Calculated properties

When rhombohedral ordered GeHf0.5Zr0.5O3 (R3m) is calculated with DFT (PBEsol), the D_calc is 6.075 g/cm3, the mean nearest-neighbour (NN) spacing is 1.990 Å, the a is 5.775 Å, the c-axis lattice parameter is 14.51 Å and the average distance from the Ge site to its 3 nearest neighbors is 1.986 Å.
When cubic PtNiSi (F-43m) ((110) biaxial strain, ε = -3%) is calculated with DFT (PBEsol), the D_calc is 11.69 g/cm3, the mean nearest-neighbour (NN) spacing is 2.309 Å, the shortest center-to-vertex distance in the Si coordination polyhedron is 2.299 Å, the longest Si–neighbour distance in the first coordination sphere is 2.408 Å and the lattice strain perpendicular to the (110) planes is 3.566 %.
We ran DFT (LDA) on tetragonal Sr2TiMnO6 (P4/mmm) (remark: not the ground state) and found that its D_calc is 5.639 g/cm3, its mean nearest-neighbour (NN) spacing is 2.038 Å, its a is 3.815 Å, its c-axis lattice parameter is 7.567 Å and its average distance from the Sr site to its 12 nearest neighbors is 2.691 Å.
When TaGe (F-43m) is calculated with DFT (PBE), the D_calc is 8.406 g/cm3, the mean nearest-neighbour (NN) spacing is 2.534 Å, the a is 5.852 Å and the average distance from the Ta site to its 4 nearest neighbors is 2.534 Å.
We ran DFT (PBEsol) on trigonal Hf2NbO6 (P-3m1) and found that its D_calc is 9.679 g/cm3, its mean nearest-neighbour (NN) spacing is 2.158 Å, its a is 3.525 Å, its c-axis lattice parameter is 8.704 Å and its average distance from the Nb site to its 8 nearest neighbors is 2.153 Å.
When LuScAl2O6 (P4/mmm) is calculated with DFT (PBE), the D_calc is 6.294 g/cm3, the mean nearest-neighbour (NN) spacing is 1.978 Å, the a is 5.167 Å, the c-axis lattice parameter is 3.655 Å and the average distance from the Sc site to its 12 nearest neighbors is 2.582 Å.
We ran DFT (PBE) on MnBC (P-6m2) and found that its D_calc is 5.229 g/cm3, its mean nearest-neighbour (NN) spacing is 1.884 Å, its a is 2.774 Å, its c-axis lattice parameter is 3.704 Å and its average distance from the Mn site to its 18 nearest neighbors is 2.557 Å.
We ran DFT (PBE) on tetragonal germania (I4_1/amd) and found that its D_calc is 5.330 g/cm3, its mean nearest-neighbour (NN) spacing is 1.892 Å, its a is 3.765 Å, its c-axis lattice parameter is 9.200 Å and its minimum Ge–neighbor distance d_min is 1.892 Å. As measured, GeO2 (phase not stated) has a density of 4.228 g/cm³ (298 K).
We ran DFT (PBEsol) on monoclinic Sn2LaTaO6 (C2/m) and found that its D_calc is 7.077 g/cm3, its mean nearest-neighbour (NN) spacing is 2.080 Å, its a is 9.854 Å, its cell length b is 5.692 Å, its c-axis lattice parameter is 6.527 Å and its β (conventional cell) is 123.1 degrees.
When tetragonal Lu3InN4 (I4/mmm) is calculated with DFT (PBEsol), the D_calc is 11.11 g/cm3, the mean nearest-neighbour (NN) spacing is 2.330 Å, the a is 4.700 Å, the c-axis lattice parameter is 9.412 Å and the average distance from the Lu site to its 6 nearest neighbors is 2.345 Å.
We ran DFT (PBEsol) on orthorhombic BaMgHfZrO6 (Pmmm) and found that its D_calc is 6.289 g/cm3, its mean nearest-neighbour (NN) spacing is 2.219 Å, its a is 4.108 Å, its cell length b is 5.819 Å, its c-axis lattice parameter is 5.824 Å and its average distance from the Mg site to its 12 nearest neighbors is 2.890 Å.
When gahnite (zinc aluminate) ((001) biaxial strain, ε = -1.2%) is calculated with DFT (r2SCAN), the D_calc is 4.668 g/cm3, the mean nearest-neighbour (NN) spacing is 1.904 Å, the shortest center-to-vertex distance in the Zn coordination polyhedron is 1.941 Å, the longest Zn–neighbour distance in the first coordination sphere is 1.941 Å and the lattice strain perpendicular to the (001) planes is 1.301 %. Experimentally, unstrained ZnAl2O4 (gahnite, Fd-3m) has a density of 4.62 g/cm³ (298 K).